At the BEEF-vdW level, GeP (R3m) (remark: doubtful: it includes the strain energy of another functional's geometry) shows an E_form of 0.0 eV/atom. When GeP (C2/m) is measured, the formation enthalpy is -21 kJ/mol, or -0.11 eV/atom (298.15 K).
At the PET-OMat-S+D3(BJ) (machine-learned potential) level, Y5ScN6 (C2/m) shows a bulk modulus K of 166 GPa.
According to GGA-PBEsol, Ba substituting for La (next to 2 Si and 4 Te) in La5SiTe4 (I4/m) (1 in 20) has a density of states within about 0.4 eV of the Fermi energy of 0.540 states/eV per atom.
According to MACE-MPA-0 (machine-learned potential), the (110) NiAsO4 surface (I4_1md) (13.2 Å thick film) has a specific surface energy of 0.7 J m⁻².
According to r²SCAN, PtAu3 (Pmm2) has a density of states within about 0.4 eV of the Fermi energy of 0.407 states/eV per atom.
According to r²SCAN, a film, in (110) orientation, of CaYIr (approximately 7 Å thick, with Sr on the outermost Ca sites) has a work function Φ of 2.7 eV.
According to HSE, Ir_Si (site 1 of 3) in beta′-Mg9Si5 (site fraction 1/10) has a density of states within about 0.4 eV of the Fermi energy of 0.217 states/eV per atom.
At the GGA-PBEsol level, the (11-20) SrAgBi surface (P6_3mc) (7.3 Å thick film) shows a conduction band minimum below the vacuum level of 3.7 eV.
At the GGA-PBEsol level, a film, in (100) orientation, of ZrS (approximately 9 Å thick, with Se on the outermost S sites) shows a density of states within about 0.2 eV of the Fermi energy of 0.727 states/eV per atom.
According to r²SCAN, the (001) ZrCuGe surface (Pnma) (11.0 Å thick film) has a density of states within about 0.2 eV of the Fermi energy of 0.604 states/eV per atom.
According to PET-OMat-S (machine-learned potential), Sc8CoAu5Cu2 (I4/mmm) has a mean atomic volume of 19 A^3/atom.
At the PBEsol+DMFT level, the (001) Mn6FeCo5 surface (Immm) (11.9 Å thick film) shows a largest long-lived d-shell local moment in the paramagnetic state of 3.590 μB and a max. d-shell μ_inst of 3.739 μB.
According to HSE, the (11-20) LaZrNi2Ge2 surface (P-3m1) (8.3 Å thick film) has a work function Φ of 3.9 eV.
According to GAM, Mn_V in α-V2O5 (Pmmn) (6.25% Mn-doped) has a theoretical largest spacing between adjacent energy levels near the Fermi level of 0.918 eV and a theoretical gap between the highest occupied and lowest unoccupied levels of 0.287 eV. When undoped V2O5 (Pmmn) is measured, the band gap is 2.34 eV.
According to optB88-vdW, the (100) surface of Nb8Au (I4/mmm) (9.7 Å film) has a work function Φ of 4.0 eV.
According to GGA-PBEsol, the (110) Ta2Nb2Mn surface (I4/mmm) (8.9 Å thick film) has a work function Φ of 4.6 eV.